Calculated properties

compound  space group  case  theory  remark  result  observed
monoclinic BaYMnS4  P21/m  Cs substituting for Ba, 1 out of 4  TM  -  mean density of states in a window of roughly ±0.4 eV centred on EF 0.281 states/eV per atom; spin polarisation in the vicinity of the Fermi level 99.07 %; total spin moment ms of the cell 15 Bohr magnetons; largest local magnetic moment (spin contribution) 3.272 Bohr magnetons  -
tetragonal zinc germanate  I41/amd  Sn substituting for Ge, 1 out of 4  HSE06  -  calculated energy gap between occupied and unoccupied states 3.029 eV  -
tetragonal V2Al3  P4/m  (1 1 0) surface plane, 8.5 Å thin film  r2SCAN  -  WF 4.05 eV  -
triclinic Fe4AsP3Se4  P1  -  PBEsol  -  formation energy -0.48 eV/atom  -
monoclinic lithium yttrium tungstate  P2/c  Pb substituting for Li, 1 out of 4  r2SCAN  -  total spin moment ms of the cell 1 Bohr magnetons; largest local magnetic moment (spin contribution) 0.164 Bohr magnetons  -
trigonal tantalum disilicide  P3112  Ti substituting for Si, 1 out of 18  PBEsol  -  ΔE_sub 1.08 eV  -
rhombohedral MgHf2C  R3m  Si substituting for C, 1 out of 7  LDA  -  mean density of states in a window of roughly ±0.4 eV centred on EF 0.639 states/eV per atom  -
hexagonal Ru4Pt  P63/mmc  -  LDA  -  mean density of states in a window of roughly ±0.2 eV centred on EF 0.963 states/eV per atom  -
monoclinic Sc4Mn4SiGe3  Pm  -  HSE06  not the ground state  atomic volume 18.0 Å³ per atom  -
monoclinic Ag7Au2Cu  Pm  -  HISS  -  calculated E_gap 0.00 eV  -
Ru4RhAl5  -  (110) film, about 9 Å thick ({310} on the underlying cubic axes), with Pt for the outermost Al  HSE12s+SOC  -  mean density of states in a window of roughly ±0.2 eV centred on EF 0.496 states/eV per atom  -
rhombohedral MgScAu4Al2  R-3m  -  HISS  -  mean density of states in a window of roughly ±0.4 eV centred on EF 0.312 states/eV per atom  -
orthorhombic In6NPSb4  Pmm2  Sn substituting for Sb (site 1 of 2), 1 out of 8  SOGGA  doubtful: it includes the strain energy of another functional's geometry  ΔE_sub 0.48 eV  -
trigonal TaNb2MoC2  P3m1  Sn substituting for Ta, 1 out of 4  HSE06  -  mean density of states in a window of roughly ±0.4 eV centred on EF 0.264 states/eV per atom  -
Ag3Hg2In3Te8  P-4  -  rMS-RPBEl  doubtful: it includes the strain energy of another functional's geometry  formation energy -0.27 eV/atom  -
ScAl2Si2  P-3m1  Mn substituting for Sc, 7.14% Mn  r2SCAN  doubtful: the k-mesh, or the interpolation on it, may be too coarse  mean density of states in a window of roughly ±0.4 eV centred on EF 0.326 states/eV per atom  -
monoclinic Sc5GeS5  C2/m  (0 1 0) surface plane, 7.8 Å thin film  r2SCAN  -  mean density of states in a window of roughly ±0.2 eV centred on EF 0.316 states/eV per atom  -
Ta2BSe2  -  P substituting for Se in a sheet, 1 out of 14  r2SCAN  -  lattice constant a 3.377 Å; thickness between the outermost atoms 5.912 Å; avg. dopant–NN distance (3 neighbors) 2.486 Å; relative change in area per atom -0.328 %  -
hexagonal Fe3Pt  P63/mmc  (10-10) surface plane, 11.2 Å thin film  HSE06  doubtful: the cells may be in different spin or electronic states, so their differences needn't come from the stated change  mean density of states in a window of roughly ±0.2 eV centred on EF 0.305 states/eV per atom; spin polarisation in the vicinity of the Fermi level -17.46 %; largest local magnetic moment (spin contribution) 3.452 Bohr magnetons  -
Na2PdH4  I4/mmm  neutral Na vacancy, 28-atom cell, from the pure elements  SevenNet-l3i5+D3(BJ) (machine-learned potential)  -  defect formation energy 2.17 eV  -
Hf2CoN2  I4/mmm  -  PBEsol  without LO-TO splitting  ω_max(Γ) 664 cm^-1  -
hexagonal YHfCoAs2  P63mc  (11-20) surface plane, 8.0 Å thin film  HISS+SOC  -  E_vac − E_CBM 3.60 eV  -
stannite-type copper cadmium tin selenide  -  As substituting for Se, 1 out of 16  HSE06  -  calculated maximum gap around the Fermi energy 0.393 eV; calculated energy gap between occupied and unoccupied states 0.000 eV  undoped Cu2CdSnSe4 (tetragonal, I-42m): band gap = 0.96 eV
In2Ga2PAs3  C2  neutral As vacancy (site 1 of 2), 32-atom cell, from the pure elements  r2SCAN  -  defect formation energy 3.01 eV  -